First-principles data

With HSE06, we obtain for an oxygen-site vacancy in monoclinic gallium sesquioxide (lowest-energy configuration for each charge state) (remark: not checked against measurements) a shift of the defect formation energy on -1.5% hydrostatic volume change, q = +2, Fermi level pinned at the valence band maximum of 87 meV, a shift of the defect formation energy on +1.5% hydrostatic volume change, q = +2, Fermi level pinned at the valence band maximum of -96 meV, a formation enthalpy change of the defect in charge state +2 with -2% equibiaxial strain in the (001) plane, Fermi energy at the valence-band edge of 24 meV, a formation enthalpy change of the defect in charge state +2 with +2% equibiaxial strain in the (001) plane, Fermi energy at the valence-band edge of 63 meV, a ΔEf (q = +2, EF = E_VBM) at -1% strain under uniaxial stress along [100] of -13 meV and a ΔEf (q = +2, EF = E_VBM) at +1% strain under uniaxial stress along [100] of 9 meV. With transition-state theory on HSE06-D3(BJ)//r2SCAN+rVV10, we obtain for bis(ethylcyclopentadienyl)ruthenium adsorbed on a full inhibitor layer of aniline (bound by aniline + OH* → C6H6N* + H2O; 2.7 per nm²), less one molecule per cell, on amorphous TiO2 with 4.1 OH per nm² (1.46 nm² cell) (remark: not checked against measurements; one patch of a glass that a learned potential made; with estimated vibrations) an Arrhenius desorption activation energy of the intact molecule at 250 °C of 1.17 eV, a log10 of the molecular desorption rate constant in s⁻¹ at 150 °C of 4.3, a log10 of the molecular desorption rate constant in s⁻¹ at 250 °C of 7.0 and a log10 of the molecular desorption rate constant in s⁻¹ at 350 °C of 8.8. Calculations on the transition state of the gas-phase reaction Ru(EtCp)(dmpd) + SiH(NH2)3 → RuH(dmpd) + Si(NH2)3(cyclo[C(CH2CH3)CHCHCHCH]) (singlet path; second reactant: a molecular model of a hydride on nitride; surface modeled: silicon nitride; dmpd: 2,4-dimethylpentadienyl) with ωB97X-D3(BJ) (remark: another of the model's groups binds in the highest saddle, which may lie too low) yield a Ru···C separation in the bond undergoing cleavage of 2.34 angstrom, a bond order (Mayer) of the Ru–C bond undergoing cleavage of 0.67, a Si···H separation in the bond undergoing cleavage of 1.65 angstrom, a bond order (Mayer) of the Si–H bond undergoing cleavage of 0.52, a r_Ru–H (forming bond) of 1.71 angstrom and a MBO of the forming Ru–H bond of 0.41. With LDA + Landauer transport, we obtain for 14.3 O atoms per nm² between two CsCl-type RuAl(110) crystals (bottom-to-top order, close-packed directions parallel) (remark: the same calculation in r2SCAN missed its lab check on sharp joins of pure metals; an idealized interface; its magnetic state is unsure; a lower structure may exist) an area-specific resistance of 6.06 fΩ m², a mean probability of electron backscattering at the interface of 89.2 % and a Landauer–Büttiker conductance per unit area of 0.1473 ×10¹⁵ S/m². With RPBE//PBE0-D3(BJ), we obtain for the gas-phase reaction WO2I → WOI + O (remark: not checked against measurements) a reaction enthalpy ΔrH at T = 298 K of 696.3 kJ/mol. With r2SCAN+rVV10, we obtain for pre-fluorinated wurtzite ZnO(10-10) (rearranged, F-bearing) that has lost 2.2 O/nm² and gained 2 F in place of each lost atom (1.34 nm² supercell) (remark: a rebuilt layer, which a real surface needn't reach; from a provisional projection) an average ICOHP per intact back bond to F or O prior to modification, for surface Zn subsequently coordinated by 1 added F of -1.88 eV and an avg. ICOHP of intact Zn–F/Zn–O back bonds, after modification, surface Zn with 1 added F of -1.79 eV. With HSE06 + Boltzmann transport with a constant mean free path, we obtain for KC8 in Fddd (r2SCAN structure, axes a < b < c) (remark: not checked against measurements) a transverse orbital magnetoresistance Δρ/ρ at Bλ = 100 T nm (averaged over three axes) of 2.1 %, a transverse orbital magnetoresistance Δρ/ρ at Bλ = 1000 T nm (averaged over three axes) of 60 %, a longitudinal orbital MR ratio [ρ(B) − ρ(0)]/ρ(0) at Bℓ = 100 T nm, three-axis mean of 0.93 % and a longitudinal orbital MR ratio [ρ(B) − ρ(0)]/ρ(0) at Bℓ = 1000 T nm, three-axis mean of 19 %. Calculations on the reaction O-AlMeCl* + H2O + H2O → O-AlCl(OH)* + CH4 + H2O (co-reactant's ligand exchange; following O-H* + AlMe2Cl → O-AlMeCl* + CH4; the grafted Al is bonded to one O and one OH of the surface) on alpha-cristobalite SiO2 (101) surface, single silanol coverage 4.9 /nm² (1.63 nm² supercell) with HSE06-D3(BJ)//r2SCAN+rVV10 (remark: not checked against measurements) yield a pre-reaction co-adsorption energy of both molecules, negative for binding of -1.69 eV, a reaction energy with both reactants and products at infinite separation of -0.68 eV, an energy change from the separated reactants to the separated products, at the energetically preferred site found of -1.51 eV, an energy change from separated reactants to products still adsorbed on the surface of -2.39 eV and an E_des (both gaseous products together) of 1.71 eV. With B2GP-PLYP-D3(BJ)//ωB97X-D3(BJ), we obtain for gaseous TiH2Cl (name: chlorodihydridotitanium) (remark: not checked against measurements) an IP_vert of 8.99 eV, an adiabatic ionisation potential (AIP) for forming the rearranged cation of 7.37 eV, an electron affinity (vertical) of 1.15 eV, an adiabatic electron affinity (EA_a) of 1.47 eV and a negative-ion vertical detachment energy of 1.76 eV. Calculations on adsorbed Ir(CH3C(O)CC(CH3)O) on Ir(211) with rev-vdW-DF2 yield a net charge of the adsorbed species by Bader analysis of -0.50 e, a ΔΦ upon adsorption (1 adsorbate per 1.09 nm²) of -0.77 eV and an upper end of the adsorbate's harmonic vibrational spectrum of 3061 cm-1. With transition-state theory with Eckart tunneling on PBE0-D3(BJ)//ωB97X-D3(BJ), we obtain for the gas-phase silylation Ir(EtCp)(chd) + SiH4 → Ir(SiH3)(chd) + EtCpH (EtCpH: 1-ethylcyclopentadiene, chd: 1,3-cyclohexadiene) (remark: not checked against measurements; in ωB97M-V at 300 °C it's limited by the products' separation, so only an upper bound; part of the path wasn't followed, so the barrier may be higher) a log10(k∞/cm³ molecule⁻¹ s⁻¹) at 100 °C of -34.7, a log10(k∞/cm³ molecule⁻¹ s⁻¹) at 200 °C of -28.7, a log10(k∞/cm³ molecule⁻¹ s⁻¹) at 300 °C of -24.7 and a log10(k∞/cm³ molecule⁻¹ s⁻¹) at 400 °C of -22.0. With LDA, we obtain for a two-dimensional GeS monolayer with the SnS-type lattice (ε_zigzag = +2%, armchair axis fixed, relaxed from a polar configuration) (remark: not checked against measurements) a lattice constant along the armchair direction of 3.965 angstrom, a lattice constant along the zigzag direction of 3.789 angstrom, a thickness between the outermost atomic planes of 2.40 angstrom, a polar cation displacement along the armchair direction of 0.329 angstrom, an in-plane dipole moment per unit area (2D polarization) of 341 pC/m and an effective charge per metal atom averaged over the polar displacement of 4.9 e. With harmonic transition-state theory on rev-vdW-DF2, we obtain for the step Al(acac)I2_ads → AlI2_ads + acac_ads on the Al/Co-terminated CoAl(110) slab (acac: acetylacetonate) (remark: this method missed its lab check on barriers; the program warned about an electronic state; the barrier may be far too high, as the path may not begin at the reactant's lowest pose) a log10 of the reactive uptake coefficient per gas-surface collision at T = 300 °C of 0.0. Calculations on an In atom (bonded to 5 O; 3.67 Å from the defect) at interstitial H (charge -1; as a hydroxyl; nearest metals Ga at 2.4 Å, Zn at 2.5 Å, Ga at 3.1 Å, Ga at 3.6 Å and Zn at 3.6 Å) in amorphous InGaZnO4 of low density (5.24 g/cm³) with LAK on r2SCAN geometries (remark: such values missed their lab check, which had only other elements; a learned potential made the glass; it may ionize in a larger cell; metals trap two of the electrons, and in HSE06 such forms are almost never as stable as charge +1; includes a lasting rearrangement of the glass) yield a QCC C_Q for In-115 of -139 MHz. With r2SCAN, we obtain for the (3 1 1) facet of cobalt disilicide in Fm-3m (fluorite-type structure, 16.0 Å slab, relaxed in the 1×1 cell, cut between atomic planes 0.40 Å apart, with Co outermost on one side and Si on the other, on the side cut with Si outermost, for the Co atom 0.99 Å below the outermost atom) (remark: may be of another magnetic state; r2SCAN probably overstates the clean faces' magnetism) an outward displacement from the ideal bulk position of 0.02 angstrom, an in-plane shift Δr∥ from the bulk lattice site of 0.03 angstrom, a QTAIM atomic charge of -1.02 e and a minimum Co-Si distance of 2.227 angstrom. Calculations on the gas-phase dissociative ionization e⁻ + GaMe3(PH3) → GaMe2(PH3)⁺ + CH3 + 2 e⁻ with ωB97M-V//ωB97X-D3(BJ) (remark: not checked against measurements) yield a reaction threshold energy from thermochemistry at 0 K of 8.44 eV. With RPBE + Boltzmann transport with electron-phonon scattering, we obtain for molybdenum monophosphide in P-6m2 (remark: the same calculation in r2SCAN missed its lab check on Hall coefficients for a constant mean free path) an ordinary low-field Hall coefficient RH for B ∥ a at 295 K (negative for electrons) of 1.05 ×10⁻¹⁰ m³/C, a RH (ordinary, B → 0, B ∥ c, T = 295 K, negative if electron-like) of -3.66 ×10⁻¹⁰ m³/C, an orientationally averaged weak-field ordinary Hall coefficient at 295 K of -0.521 ×10⁻¹⁰ m³/C and a phonon-limited μH at 295 K (from directional averages) of 4.6 cm²/Vs. With PBEsol, we obtain for polar orthorhombic (Pca21) ZrO2 with Sc on 6.25% of the cation sites and compensating vacancies on 1.56% of the O sites (σ = 0, Zr30Sc2O63 SQS (one configuration), monodomain, direction 1 = longest axis, direction 3 = +P defined from the fluorite structure) (remark: not checked against measurements) an elastic stiffness C44 of 75 GPa, an elastic stiffness C55 of 77 GPa and an elastic stiffness C66 of 109 GPa. With r2SCAN-D4//ωB97X-D3(BJ), we obtain for the gas-phase dissociative ionization e⁻ + TiCp(OMe) → Ti(OMe)⁺ + Cp + 2 e⁻ (remark: not checked against measurements) a reaction threshold energy from thermochemistry at 0 K of 10.50 eV. Calculations on elemental rhodium in Fm-3m (isotropic in-plane tensile strain, (110) orientation, out-of-plane lattice spacing optimized) with r2SCAN (remark: run without spin, though a magnetic state lies lower at the highest stress; past the first instability in r2SCAN) yield a Rh–Rh bond length (most elongated bond, biaxial strain ε = 10%) of 2.956 angstrom, a Rh–Rh bond length (most elongated bond, biaxial strain ε = 12%) of 3.010 angstrom, a Rh–Rh bond length (most elongated bond, biaxial strain ε = 14%) of 3.063 angstrom, a Rh–Rh bond length (most elongated bond, biaxial strain ε = 16%) of 3.117 angstrom and a Rh–Rh bond length (most elongated bond, biaxial strain ε = 18%) of 3.171 angstrom. Calculations on an oxygen interstitial in tantalum(IV) carbide in Fm-3m (energetically preferred site, O with 1 neighboring C) with r2SCAN yield a net Bader charge of oxygen of -1.31 e and a QTAIM atomic basin volume of O of 7.8 Å³. With optB88-vdW//rev-vdW-DF2, we obtain for Mo(PF3)6* on Si-terminated tetragonal MoSi2(112) precovered with 15.7 Si*/nm² (supercell area of 1.65 nm²) (remark: the same calculation in rev-vdW-DF2 missed its lab check on clean surfaces; the surface itself rearranges; the layer rearranges into a lower form than its reference; the search may have missed a lower arrangement of the layer; the layer is metastable) an adsorption energy ΔE_ads (exothermic negative) of -1.52 eV and an adsorption energy penalty vs. the clean surface (positive = weaker binding) of -0.79 eV. Calculations on calcium difluoride in Fm-3m (CaF2-type, under uniaxial tensile stress along [111]) with r2SCAN (remark: not checked against measurements; in r2SCAN an instability sets in before the peak) yield an engineering tensile strain at peak stress of 15 %. With r2SCAN-D4/SMD//B3LYP-D4, we obtain for the aqueous cleavage of the Si-O bond of Si(CH3)2(CH2OC(O)(C(CH3)(=CH2)))-OCH3 by OH⁻ (3 further explicit waters, etchant at 1 mol/L, associative path) (remark: this method missed its lab check) a Gibbs free energy of the reactant complex relative to the separated reactants at 25 °C of 24.8 kJ/mol, a Gibbs free energy of the first transition state (Si-O bond formation) relative to the separated reactants at 25 °C of 51.5 kJ/mol, a G_rel of the intermediate (adduct, 25 °C, separated reactants as reference) of 43.0 kJ/mol, a free energy of the second transition state (Si–O bond breaking) relative to the isolated reactants at 25 °C of 44.2 kJ/mol and a ΔGPC relative to isolated reactants (T = 25 °C) of -7.5 kJ/mol.